Simulation summary

crystal, system, method, remark, vacancy-hop activation energy relative to Zr self-diffusion (migration barrier difference minus binding energy) [eV]
Zr-site Hf in amorphous Cu50Zr50, site-averaged, RPBE on r²SCAN geometries, the same calculation in r2SCAN missed its lab check; a learned potential made the glass; only 1 site gave a value; sites were chosen for an easy hop of the host's atom, 0.19